Simulation summary

- Ta3Ge5Si (space group C2), (001) surface, 6.7 Å film: r2SCAN meta-GGA (remark: doubtful: it includes the strain energy of another functional's geometry) specific surface energy 1.86 J/m²
- quartz (SiO2) (space group P3221, no. 154), (0001) facet, 9.1 Å film: r2SCAN meta-GGA E_vac − E_CBM 4.26 eV; vs experiment: SiO2 (amorphous): electron affinity = 0.9 eV (300 K, approximate)